Calculated properties

Crystal & Space group & Theory & Result \\
\hline
rhombohedral Ni$_{3}$PtGa$_{3}$Al & R3, no. 146 & r²SCAN & EFG V$_{zz}$ (Pt) 2.05 ×10²¹ V/m²; Pt-site field-gradient asymmetry parameter 0.00 \\
tetragonal Zr$_{5}$TiAu$_{2}$ & P$\bar{4}$m2, no. 115 & r²SCAN & EFG V$_{zz}$ (Au) -1.61 ×10²¹ V/m²; Au-site field-gradient asymmetry parameter 0.20 \\